Calculated properties

compound & symmetry & case & functional & remark & result \\
\hline
BiS$_{2}$ & #12 & - & r2SCAN+rVV10 & - & nearest neighbours (S–S) 2.06 Å; nearest neighbours (Bi–S) 2.62 Å \\
orthorhombic Bi$_{2}$Nb$_{2}$O$_{9}$Sr & - & substitutional Li impurity at the Sr site, at the allowed chemical potentials that minimize its formation energy & r2SCAN with HSE06 band edges & further charges may be stable & formation energy with Fermi level at valence band top (charge +1) 1.10 eV; formation energy with Fermi level at valence band top (charge -1) 2.63 eV \\